DFT results

YMnPt [P-62m], temperature: 1200
functional: PET-OMat, by classical dynamics at 300 K
linear CTE at 300 K (MD, universal potential): 13.9 ppm/°C